[HSE06] PbHgBr₄ (C2/m, #12): calculated band-gap energy = 2.44 eV
[r2SCAN+rVV10] lead bromochloride (PbBrCl) (P4/nmm, #129): mean atomic volume = 27.4 Å³ per atom
[r2SCAN+rVV10] NbSi₂P₄H (P6₃/mmc, #194) (remark: without LO-TO splitting): highest Γ-point phonon frequency = 1095 cm-1
[r2SCAN+rVV10] Rb₂Ga₁₂Se₁₃ (Amm2, #38): net magnetization = 0.00 Bohr magnetons per atom
[r2SCAN] Pb₂TiSnO₆ (I4mm, #107): electron effective mass m* = 0.71 m_e
[r2SCAN+rVV10, for the best-conducting or the mean polarisation] Li₈OF₃ (R3̄m, #166): lowest plasmon resonance energy (max-conductivity or avg. polarization) = 3.64 eV
[r2SCAN+rVV10] CaZn₂As₂ (P3̄m1, #164): net magnetization = 0.00 Bohr magnetons per atom
[r2SCAN] LiTaN2 (R-3m): electron DOS mass = 1.47 m_e, minimum directional electron effective mass = 0.49 m_e, effective electron mass mn* in the direction of largest mass = 0.83 m_e, energy of the next band above the CBM at the same k-point, relative to the CBM = 3.30 eV, density of states effective mass of holes mdh = 3.62 m_e, mh* along the lightest direction = 0.81 m_e